Simulation summary

PBE+D3(BJ) predicts that P2S3 (Pnma) has a ΔH_f of -0.14 eV per atom. In experiments on P2S3 (phase not stated), the formation enthalpy is -19.2 kcal/mol (relative to white phosphorus).
GGA-PBE gives Zn4Se3S (Pm-3m) a ΔH_f of -0.41 eV per atom.